First-principles data

- Ba9In3O2 in P-3m1, No. 164: r2SCAN+rVV10 modulus of rigidity 9 GPa, E-modulus 24 GPa
- Li7W5O16 in P1, No. 1: r2SCAN+U modulus of rigidity 46 GPa, E-modulus 117 GPa
- Li24RuNb7O32 in R3m, No. 160: r²SCAN modulus of rigidity 65 GPa, E-modulus 161 GPa
- Pt2Ga in Pmma, No. 51: r²SCAN modulus of rigidity 74 GPa, E-modulus 199 GPa
- Ba8ZnNi7F32 in P1, No. 1: r2SCAN+U modulus of rigidity 30 GPa, E-modulus 78 GPa
- Cs5Au6 in Cmmm, No. 65: r²SCAN modulus of rigidity 7 GPa, E-modulus 19 GPa
- GaTi4N3 in P63/mmc: PBEsol modulus of rigidity 157 GPa, E-modulus 380 GPa
- tantalum(V) oxide in Pmmn, No. 59: r²SCAN modulus of rigidity 62 GPa, E-modulus 168 GPa [experiment: Ta2O5 (phase not stated): shear modulus = 58 GPa (effective C44 of textured sputtered film, surface acoustic waves), Young's modulus = 133 GPa (film, dual ion beam sputtered)]
- LaIr3Ga2 in P6/mmm, No. 191: r²SCAN modulus of rigidity 91 GPa, E-modulus 234 GPa
- Cd4ZnS5 in R3m, No. 160: r²SCAN modulus of rigidity 19 GPa, E-modulus 51 GPa
- cobalt dititanate in Cmcm, No. 63: r2SCAN+U modulus of rigidity 70 GPa, E-modulus 188 GPa
- Pb16CuZr12Ti3O48 in P1, No. 1: r²SCAN modulus of rigidity 49 GPa, E-modulus 126 GPa
- TaRh in P4/mmm, No. 123: r²SCAN modulus of rigidity 88 GPa, E-modulus 237 GPa
- Na4Mn2Si3O10 in C2/c, No. 15: r2SCAN+U modulus of rigidity 37 GPa, E-modulus 97 GPa
- Na3SbTe3 in P213: r2SCAN+rVV10 modulus of rigidity 10 GPa, E-modulus 25 GPa
- Zr5CN4 in R-3m, No. 166: PBEsol modulus of rigidity 166 GPa, E-modulus 410 GPa